Formula  Space group  Method  Bulk modulus [GPa]
Ag2InAlTe4  I-4  r2SCAN+rVV10  47